First-principles data

According to r2SCAN+D4, C6H4BrNO in P21 (at 4 GPa) has a computed band gap of 1.01 eV.